Simulation summary

[DFT-r2SCAN] Cs2KInBr4 [P2/m], at 1.5 GPa: volume per atom = 38.8 Å3/atom
[DFT-HSE06] SrPb4Se2S3 [Immm]: hole conductivity effective mass (directional harmonic mean) = 0.193 m0, max. Γ phonon freq. (computed cell) = 226.1 cm^-1, energy relative to the composition-weighted average of SrPb4Se5 and SrPb4S5 in their Immm forms = 16.18 meV/atom
[MACE-MPA-0+D3(BJ) (machine-learned potential)] KLiNb2O6 [R3]: volume per atom = 12.7 Å3/atom
[AFQMC] CsKBrI [R3m]: cohesive energy of the solid = 2.961 eV/atom